{"formula": "bare Cu(100) surface", "case": "surface Cu atom (bonded to 8 Cu, and to C of the adsorbate; 0.1 Å above the adsorbate-free surface's top heavy atom; one of 2 alike) beside reacted InMe3 (split into CH3In (on Cu) and 2 × CH3 (on Cu)), coverage 0.99 × 10¹⁴ cm⁻²", "xc": "RPBE ΔSCF on r2SCAN+rVV10 geometries", "remark": "its lab check passed, but had no case like this; other products may be lower", "BE(Cu 2p3/2) relative to the Fermi edge with single-line experimental calibration [eV]": 932.62, "ΔBE(Cu 2p3/2) vs. the substrate peak [eV]": -0.19}
{"formula": "wurtzite aluminum nitride", "sg": "P6_3mc", "case": "substitutional Ta impurity at the Al site, charge 0, spin 1, about C3v symmetry, nucleus: Ta with 5 N at 2.04 to 2.65 Å, part of the defect and with the most spin", "xc": "HSE06", "remark": "transition-metal guests' couplings missed their lab check; the orbital term is left out, and may be large; the isotropic part lacks core polarization; in a test radical the isotropic part was over 25% off the all-electron value", "dipolar hyperfine coupling constant of ¹⁸¹Ta (T in A∥ = a_iso + 2T) [MHz]": 24.8}
{"formula": "substitutional Ni on the Ru site at the Σ5(210)[001] symmetric tilt grain boundary of CsCl-type RuAl", "case": "boundary loaded with 0.84 solute atoms per nm²", "xc": "PBEsol + Landauer transport", "remark": "the same calculation in r2SCAN missed its lab check on pure metals' clean boundaries; the solute hardly binds there; the solute's site lies off the boundary plane; may not be converged", "impurity-induced excess boundary resistance (resistance × area) [fΩ m²]": 0.12, "resistance–area product (RA) [fΩ m²]": 1.82, "R̄ [%]": 70.9, "area-normalised Landauer conductance, G/A [×10¹⁵ S/m²]": 0.3895}
{"formula": "polar orthorhombic hafnia", "sg": "Pca2_1", "case": "substitutional Zr impurity at the Hf site complexed with a substitutional Ti impurity at the Hf site, charge -2, spin 1, about C1 symmetry, nucleus: Zr with 7 O at 2.03 to 2.35 Å, part of the defect, 3.67 Å from the atom with the most spin", "xc": "HSE06", "remark": "hardly checked against measurements for such a metal; the isotropic part is numerically unsure by about 3 MHz; the electron may be partly the host's own; the isotropic part lacks core polarization", "A(⁹¹Zr) principal value (smallest in magnitude) [MHz]": 0.93, "A(⁹¹Zr) principal value (middle in magnitude) [MHz]": 1.34, "⁹¹Zr hyperfine interaction tensor eigenvalue of greatest magnitude [MHz]": 1.61}
{"formula": "Ni at the Ru(0001)/O-terminated α-quartz SiO2(0001) coincidence interface", "case": "one solute per 0.82 nm² of interface, lattice-matched at 13:4 surface cells with a 13.9° twist, mismatch strain of -0.9% and -0.9% taken up by SiO2", "xc": "PBEsol", "remark": "not checked against measurements; an idealized interface, with no sites tried inside the SiO2", "min E_seg vs. substitutional solute in bulk Ru (E_seg < 0: segregation favored) [eV]": -0.04}
{"formula": "initially bare 4H-SiC(11-20), after adsorbing 11.2 F per nm²", "case": "1.07 nm² cell", "xc": "r2SCAN+rVV10", "remark": "a rebuilt layer, which a real surface needn't reach", "⟨q_Bader⟩ before modification, surface Si sites taking up 1 added F [e]": 2.78, "mean QTAIM (Bader) atomic charge of surface Si in the modified surface, 1 added F attached [e]": 2.89, "starting mean length of the surviving Si–C back bonds at surface Si to which 1 added F will be bonded [angstrom]": 1.819, "mean bond distance from surface Si carrying 1 added F to its back-bonded C neighbours, intact bonds, after modification [angstrom]": 1.866}
{"formula": "amorphous phase of In-Ga-Zn-O with 2:1:3 cation stoichiometry", "case": "O atom (neighbours Zn at 1.98 Å (which has 4 O), In at 2.08 Å (5 O), Zn at 2.28 Å (5 O), In at 2.30 Å (5 O); 2.66 Å from the defect) at interstitial H (charge -1; as H on metal; nearest metals Zn at 1.6 Å, In at 1.9 Å, In at 3.1 Å, In at 3.3 Å and Zn at 3.5 Å)", "xc": "r2SCAN ΔSCF", "remark": "not checked against measurements; a learned potential made the glass; usually not the lowest form at this charge; without the cell's charged background, about 0.2 eV higher per unit of positive charge", "O 1s chemical shift in binding energy, referenced to the average of all O sites in the defect-free film [eV]": -0.56}
{"formula": "dissociation of H from adsorbed SiHOC(CF3)(CHC(CF3)(O)), leaving SiOC(CF3)(CHC(CF3)(O))* with H* also adsorbed, at Rh(100)", "xc": "RPBE//rev-vdW-DF2", "remark": "further bonds break past the saddle", "intrinsic activation energy of the surface step, from the adsorbed reactant [eV]": 0.43}
{"formula": "amorphous Al2O3 bearing 7.2 OH groups per square nanometer", "case": "C atom (bonded to O and 3 C; one of 4 alike) of intact adsorbed Hf(OtBu)4, coverage 0.45 × 10¹⁴ cm⁻²", "xc": "r2SCAN on r2SCAN+rVV10 geometries", "remark": "one small patch, and a learned potential made the glass; the surface is metastable, as it has a lower form; partly dissociated, with a bond stretched by over 18%; a bond of the surface opens", "ground-state q_Bader(C) [e]": 0.61, "final-state partial charge on C from Bader analysis, including the charge of the core hole [e]": -0.48, "change in adsorbate Bader electron population from the ground state to the core-hole state (overestimates electron transfer)": 0.09, "range of initial-state C 1s core-level shifts among like atoms (max − min) [eV]": 0.56}
{"formula": "amorphous Si3N4 with 4.3 F and 4.3 NH per nm²", "case": "etch step ClF3(g) → ClF2 (on a further N) + F (on the site's own Si), with none of the surface's bonds parted (the first reaction of ClF3 near the Si-N back bond of (*N)SiF3; once the site has reacted with 2 HF), at a site with one Si that starts bonded to F at 1.57, F at 1.58, F at 1.58 and N at 1.67 Å, 1.16 nm² cell", "xc": "r2SCAN+rVV10", "remark": "one patch of a glass that a learned potential made; one site of one small amorphous model; the surface is metastable, as it has a lower form", "Hirshfeld partial charge on the reacting chlorine in the transition state [e]": 0.45, "Hirshfeld partial charge on the reacting fluorine in the transition state [e]": -0.20}
{"formula": "cobalt monosilicide (CoSi)", "sg": "P2_13", "case": "free-standing 1.75 nm thick (100) film, 32 atomic layers thick, Co/Si termination on both sides, each cut 0.87 Å above the adjacent Co/Si layer, ordered H adsorption on the top side at a coverage of 5.2 atoms/nm²", "xc": "PBEsol on rescaled r2SCAN geometries", "remark": "this method missed its lab check on elements' work functions", "WF (avg. of top and bottom faces) [eV]": 4.68}
{"formula": "MgZnO2, Pmc2₁ phase, with 6.25% of Zn replaced by Ce (1.3 × 10^21 cm^-3)", "case": "ordered alloy supercell, periodic charge-neutral doping, pristine r2SCAN lattice constants, SOC not included", "xc": "HSE06 on r2SCAN geometries", "remark": "this method missed its lab check", "theoretical Eg(doped) − Eg(undoped), taken between host-like band edges [eV]": -0.063}